Computed values

YScIn2N4 (#119), +3% biaxial strain in the (001) plane by MS0 => energy relative to the unstrained cell 16.46 meV/atom, mean in-plane stress, positive in tension 7.021 GPa
SnZnS2 (#160), +1.5% biaxial strain in the (0001) plane, other dimensions held by DFT-LDA => energy relative to the unstrained cell 3.558 meV/atom, mean in-plane stress, positive in tension 1.855 GPa
AlGaTe3 (Cc), +1% biaxial strain in the (100) plane by r2SCAN meta-GGA => energy relative to the unstrained cell 1.168 meV/atom, mean in-plane stress, positive in tension 0.559 GPa
ordered Ga0.5Al0.5BP2 (#38), -3% biaxial strain in the (001) plane, other dimensions held by vdW-DF2 => energy relative to the unstrained cell 22.93 meV/atom, mean in-plane stress, positive in tension -7.725 GPa
B3P2Sb (Imm2), +2.4% uniaxial strain along [100] by r2SCAN meta-GGA => energy relative to the unstrained cell 7.331 meV/atom, uniaxial stress, positive in tension 7.170 GPa
wurtzite zinc selenide, +0.5% uniaxial strain along [11-20] by DFT (PBEsol) => energy relative to the unstrained cell 0.102 meV/atom, uniaxial stress, positive in tension 0.386 GPa
HgMoO4 (mercury(II) molybdate) (#15), +2.4% uniaxial strain along [100] by WC => energy relative to the unstrained cell 3.134 meV/atom, uniaxial stress, positive in tension 3.189 GPa
alpha-boron (#166), +1.5% uniaxial strain along [11-20] by PET-OMAD-S (machine-learned potential) => energy relative to the unstrained cell 2.169 meV/atom, uniaxial stress, positive in tension 6.482 GPa
chalcopyrite silver gallium sulfide, -4.5% biaxial strain in the (001) plane by DFT (PBEsol) => energy relative to the unstrained cell 19.72 meV/atom, mean in-plane stress, positive in tension -3.448 GPa
Ta2O5 (tantalum pentoxide) (#12), -1% biaxial strain in the (100) plane by AM05 => energy relative to the unstrained cell 1.570 meV/atom, mean in-plane stress, positive in tension -1.400 GPa
Al2B3N5 (#119), +2% biaxial strain in the (100) plane by PET-MAD-S 1.6 (machine-learned potential) => energy relative to the unstrained cell 13.33 meV/atom, mean in-plane stress, positive in tension 13.75 GPa
RuRh2Pt (#119), +1.5% uniaxial strain along [001], other dimensions held by PET-OMat-S (machine-learned potential) => energy relative to the unstrained cell 3.811 meV/atom, uniaxial stress, positive in tension 5.589 GPa
Al2GeTe (I-42d), +0.75% shear strain between [100] and [001] by optPBE-vdW => energy relative to the unstrained cell 0.164 meV/atom, shear stress 0.272 GPa
Mg5ZnS2Te4 (#156), +2.4% biaxial strain in the (0001) plane, other dimensions held by DFT (PBEsol) => energy relative to the unstrained cell 9.637 meV/atom, mean in-plane stress, positive in tension 2.139 GPa
SrLu2S2H4 (#139), +0.5% uniaxial strain along [100] by DFT (PBEsol) => energy relative to the unstrained cell 0.159 meV/atom, uniaxial stress, positive in tension 0.724 GPa
ordered Rb0.5K0.5O (#15), +2.25% uniaxial strain along [001] by DFT (PBEsol) => energy relative to the unstrained cell 1.016 meV/atom, uniaxial stress, positive in tension 0.748 GPa